Calculated properties

## SmPdGa (Pnma)
DFT (r2SCAN) results
second-order elastic constant C44: 38.4 GPa
second-order elastic constant C55: 10.5 GPa
second-order elastic constant C66: 17.8 GPa

## Mn(VO)2(PO4)2 (P21/c)
r2SCAN+U results
second-order elastic constant C46: -3.9 GPa

## Sc2Ru5AlSi2 (P4/mbm)
DFT (r2SCAN) results
second-order elastic constant C11: 295 GPa
second-order elastic constant C12: 167 GPa
second-order elastic constant C13: 124 GPa
second-order elastic constant C33: 349 GPa
second-order elastic constant C44: 98.6 GPa
second-order elastic constant C66: 113 GPa

## CsGdSiS4 (P212121)
r2SCAN+rVV10 results
second-order elastic constant C11: 52.1 GPa
second-order elastic constant C12: 15.6 GPa
second-order elastic constant C13: 11.6 GPa
second-order elastic constant C22: 69.9 GPa
second-order elastic constant C23: 11.6 GPa
second-order elastic constant C33: 50.3 GPa